Computed values

Calculations on a two-dimensional structure of CaSn₂S₅ [Pmmn] (layer count 2) with N12 yield an EA of 4.81 eV.
With rev-vdW-DF2, we obtain for a Li substitutional on Cu in L12 PdCu₃ [Pm-3m] (16.7% Li-doped) a density of states within about 0.4 eV of the Fermi energy of 0.311 states/eV per atom.
With SevenNet-0 (machine-learned potential), we obtain for Mg3Y2Cu [P63/mmc] an E_form of -0.10 eV atom⁻¹.
Calculations on a sheet of ScOI [C2/m] (1 layer) with r2SCAN+D3(BJ) yield a VBM depth below vacuum of 6.02 eV.
With GGA-PBEsol, we obtain for a neutral Sc-on-In antisite defect in Sc₅Au₄In [P4/mmm] (40-atom supercell, referenced to the pure elements) an E_form of 1.00 eV.
Calculations on Sc₄BiTe₃ [Cmmm] with HSEsol+SOC yield a density of states within about 0.4 eV of the Fermi energy of 0.508 states/eV per atom.
Calculations on Au₈Sn (110) [I4/mmm] (d_slab = 12.5 Å) with r²SCAN yield a surface energy of 1.04 J m-2.
Calculations on a La substitutional on Nb in InNbO₄ [P2/c] (1/4 substitution) with r²SCAN yield a total spin moment ms of the cell of 2 μ_B and a maximum site-projected spin moment of 0.405 μ_B.